DFT results

CsAcS2 (No. 160) by r2SCAN -> formation enthalpy -2.18 eV per atom
Mg2Cd2SeTe3 (Amm2) by LDA -> formation enthalpy -0.60 eV per atom
CaMg5AlGa (No. 15) by PBEsol -> formation enthalpy -0.11 eV per atom
CuAsSe (No. 62) by r2SCAN -> formation enthalpy -0.18 eV per atom
YZrPSe (No. 160) by PBEsol -> formation enthalpy -1.62 eV per atom
SrMg2PtIn (No. 107) by r2SCAN -> formation enthalpy -0.59 eV per atom
Co11Cu3 (P-6m2) by PBEsol -> formation enthalpy 0.06 eV per atom
RhNi3 (Pmmn) by GAM (remark: doubtful: it includes the strain energy of another functional's geometry) -> formation enthalpy 0.00 eV per atom
MnAsSeS3 (P-1) by LDA (remark: doubtful: it includes the strain energy of another functional's geometry) -> formation enthalpy -0.41 eV per atom
La2LuScO6 (No. 156) by SevenNet-l3i5+D3(BJ) (machine-learned potential) -> formation enthalpy -3.49 eV per atom
CsH2N (No. 11) by r2SCAN -> formation enthalpy -0.42 eV per atom [measured: CsH2N (P4/nmm): formation enthalpy -118.4 kJ/mol, or -0.3068 eV/atom (single crystal, 298 K)]
Sc3Ni3LiZn2Al3 (No. 44) by r2SCAN+rVV10 -> formation enthalpy -0.50 eV per atom